First-principles data

According to r2SCAN, from the Fermi surface, CdI2-type TiTe2 has an average Drude plasma frequency calculated with r2SCAN of 3.01 eV.
According to r2SCAN, from the Fermi surface, ZrTe2 [P-3m1] has an average Drude plasma frequency calculated with r2SCAN of 2.58 eV.
At the r2SCAN, from the Fermi surface level, HfTe2 [P-3m1] shows an average Drude plasma frequency calculated with r2SCAN of 1.79 eV.